Computed values

binary-encounter-Bethe (BEB) theory on G0W0 levels//ωB97X-D3(BJ) run on gaseous MoOCl(OtBu), name: (tert-butoxo)chlorooxomolybdenum (remark: not checked against measurements) finished: total EI cross section (70 eV) = 22.6 Å², total EI cross section (100 eV) = 22.3 Å², total EI cross section (200 eV) = 18.0 Å², total EI cross section (500 eV) = 10.7 Å², total EI cross section (1000 eV) = 6.51 Å²
binary-encounter-Bethe (BEB) theory on G0W0 levels//ωB97X-D3(BJ) run on gaseous PtBr(CO)2, name: bromodicarbonylplatinum (remark: not checked against measurements) finished: total EI cross section (70 eV) = 16.4 Å², total EI cross section (100 eV) = 16.1 Å², total EI cross section (200 eV) = 13.1 Å², total EI cross section (500 eV) = 7.85 Å², total EI cross section (1000 eV) = 4.81 Å²